Within r2SCAN, the recoil ejection of F from the surface of Si₀.₅Ge₀.₅(100)-(2×1):H surface (initially one H per dimer atom) with HF added at a coverage of 0.8 nm⁻² (F knocked outward at 0° to the surface normal, starting 0.76 Å below the highest atom, 1 F-Si bond to the substrate, 1.22 nm² supercell at 0 K) (remark: not checked against measurements) is found to have an unrelaxed binding energy of F (cost of removal as a neutral atom, all atoms fixed) of 5.97 eV. The recoil ejection of SiH from the surface of Si(110), with one H on each top Si atom (kick along the outward normal to the group SiH as a whole, which has 3 Si-Si bonds to the surface and whose Si lies 1.22 Å below the highest atom, 1.25 nm² cell at 0 K) was studied in PBEsol on r²SCAN geometries (remark: the same calculation in r2SCAN missed its lab check on differences between elements' cohesive energies), where its rigid separation energy of neutral SiH from the surface (no atoms relaxed) equals 7.33 eV.